Computed values

Crystal, Space group, Case, expt., Functional, Remark, Static dielectric constant
PbSn2ZnSe4, Cm, -, -, DFT (PBEsol), doubtful, 39.4
BaSr2Al4O9, R-3m, -, -, r2SCAN meta-GGA, -, 15.3
CdZn7S7Se, P3m1, -, -, DFT (PBEsol), doubtful, 9.5
SrPbTeO6, P312, "+4.5% shear, axes [0001] and [11-20]", -, r2SCAN meta-GGA, -, 10.5
MgZn2PBr3, Pm, in the unit cell of CdZn2PBr3, -, DFT (PBEsol), -, 8.0
IrAsTe, P213, -, -, DFT (PBEsol), -, 25.2
Al7PAs5Sb, R3m, -, -, DFT (PBEsol), doubtful, 11.8
KZrAsO5, C2/c, -, -, DFT (PBEsol), -, 21.4
KAg2SbCl6, R-3, -, -, DFT (PBEsol), -, 14.3
Na3AlP2, Ibam, -, -, r2SCAN meta-GGA, -, 14.9
YAgO2, P63/mmc, -, -, DFT (PBEsol), -, 10.7
CdMg2S3, Cc, -, -, r2SCAN meta-GGA, -, 7.0
zircon-type LuVO4, -, uniaxial strain ε = +2% along [110], -, DFT (PBEsol), -, 12.1
K2Al2Se3Te, C2, -, -, DFT (PBEsol), -, 9.6
MgSc2Se4, I-42m, -, -, DFT-LDA, -, 8.8
KAlGeO4, I-4, in the unit cell of KAlSiO4, -, DFT (PBEsol), -, 5.6
ZrPbO4, I-4m2, -, -, DFT (PBEsol), -, 14.5
SbTlF6, R-3, -, -, DFT (PBEsol), -, 5.2
MgCrO4, I41/amd, -, -, DFT (PBEsol), -, 22.6
Cs2Ac2Se3S, Pm, -, -, r2SCAN meta-GGA, -, 11.2
LiZrRuSb, F-43m, -, -, DFT (PBEsol), -, 33.7
ZnS, P3m1, "(11-20) biaxial strain, ε = +1%", "unstrained ZnS (zincblende, F-43m): static permittivity = 7.9 (at 400 MHz)", DFT (PBEsol), -, 9.1
Zn2HfO4, C2/m, -, -, DFT (PBEsol), -, 15.7
ZnAl2O4 spinel, Fd-3m, "(110) biaxial strain, ε = -3%", "unstrained ZnAl2O4 (spinel, Fd-3m): static permittivity = 8.5 (ceramic, microwave frequency)", DFT (PBEsol), -, 8.5